Simulation summary

Within HSE06+D3, ScSCl (Pmmn) is found to have an electron effective mass of 0.82 m0.

Pb4AsI5 (C2/m) was studied in HISS+SOC, where its electron effective mass equals 0.13 m0.

Within r2SCAN+D3(BJ), TeSe2 (C2) is found to have an electron effective mass of 0.15 m0.

Within PBEsol, ordered Ga0.2Al0.8As0.8Sb0.2 (C2) is found to have an electron effective mass of 0.12 m0.

Within TASK, GaAgNaBO4 (I-4) is found to have an electron effective mass of 0.41 m0.

Zn7S3Te3Se (Cm) was studied in r²SCAN, where its electron effective mass equals 0.15 m0.

Within HISS+SOC, Cs2BaCd2Se4 (cesium barium cadmium selenide) (C2/m) is found to have an electron effective mass of 0.26 m0.

Within OFR2, Rb3Ag3As2 (R-3m) is found to have an electron effective mass of 0.31 m0.

A sheet of SnTeS4 (C2/m) (1 layer) was studied in r2SCAN+D3(BJ), where its electron effective mass equals 0.44 m0.

Within r2SCAN+rVV10, ordered MoOBr1.5Cl2.5 (P1) is found to have an electron effective mass of 1.41 m0.

A two-dimensional crystal of InGaS3 (indium gallium sulfide) (Cmc2_1) (2-layer) was studied in PBEsol+D3(BJ), where its electron effective mass equals 0.26 m0.

Within PBEsol, Ca3Ga2P4 (calcium gallium phosphide) (C2/c) is found to have an electron effective mass of 0.38 m0.

A sheet of SnBiSbTe4 (P2/m) (1 layer) was studied in HISS, where its electron effective mass equals 0.11 m0.

Within PBEsol, GaInRb2As2O (Cm) is found to have an electron effective mass of 0.14 m0.

A two-dimensional crystal of PbO (lead oxide) (Pnma) (1 layer thick) was studied in BEEF-vdW, where its electron effective mass equals 0.34 m0.

Mg4Zn4TeSSe6 (Cm) was studied in WC, where its electron effective mass equals 0.14 m0.

Within r²SCAN, spinel Ga2MnO4 (remark: not the ground state) is found to have an electron effective mass of 0.25 m0.

ordered ZnSi0.5Ge0.5P2 (I-4) was studied in LDA, where its electron effective mass equals 0.56 m0.

Within r²SCAN, B7N4P3 (Cm) is found to have an electron effective mass of 0.47 m0.

Within HSE06+D3(BJ), a two-dimensional crystal of Bi5SbS4Te5 (Cm) (2-layer) is found to have an electron effective mass of 0.13 m0.

A two-dimensional crystal of ordered SnPtS0.5Se3.5 (Cm) (1 layer thick) was studied in LDA, where its electron effective mass equals 0.47 m0.

CuSO4 (P2_1/m) was studied in HISS (remark: not the ground state), where its electron effective mass equals 3.62 m0.

Mg4SeSTe2 (I-4) was studied in GLLB-SC, where its electron effective mass equals 0.25 m0.

Within LDA, Al2Se5 (C2/m) is found to have an electron effective mass of 0.25 m0.

A two-dimensional crystal of ZrF4 (zirconium fluoride) (Ccce) (3-layer) was studied in r2SCAN+D3(BJ), where its electron effective mass equals 2.45 m0.

Within HSE06+D3, a two-dimensional crystal of rhombohedral InSe (1 layer thick) is found to have an electron effective mass of 0.19 m0.

Within rVV10, MgBi2F12 (magnesium bismuth fluoride) (P-1) is found to have an electron effective mass of 0.86 m0.

Within rev-vdW-DF2, a two-dimensional crystal of ordered InTe0.5Se0.5 (P-3m1) (1 layer thick) is found to have an electron effective mass of 0.17 m0.

cubic Si3N4 was studied in GLLB-SC, where its electron effective mass equals 0.41 m0. As measured, Si3N4 (amorphous) has an electron mass of 0.5 m_e (film, approximate value).

Within mTASK, Cd2MgZn5Te8 (Cm) is found to have an electron effective mass of 0.16 m0.

Within r²SCAN, InAl11P2Sb10 (Amm2) is found to have an electron effective mass of 0.23 m0.

A sheet of Ca2CdI6 (P-31m) (4 layers) was studied in r2SCAN+D3(BJ) (remark: doubtful), where its electron effective mass equals 0.56 m0.